Simulation summary

compound; symmetry; theory; enthalpy of formation [eV per atom]
triclinic cesium indium tin fluoride CsInSn₂F₈; P1̄; DFT (r2SCAN); -2.6
monoclinic C₁₀H₁₂O₄S; P2₁; r2SCAN+rVV10; -0.3
orthorhombic molybdenum platinum boride Mo₃PtB₃; Cmcm; DFT (r2SCAN); -0.4
hexagonal intermetallic GdAgTl; P6̄m2; DFT (r2SCAN); -0.3